Simulation summary

Stillinger-Weber (force field) predicts that Hg4SeTe3 [P-4m2] has a lowest zone-center optical phonon frequency (negative if imaginary) of 36.52 cm-1. GGA-PBE gives galena (lead sulphide) [Fm-3m, No. 225] (+1% biaxial strain in the (001) plane) a strain-induced change in total energy of 2.126 meV atom⁻¹ and a mean in-plane stress σ∥ (positive = tensile) of 1.285 GPa.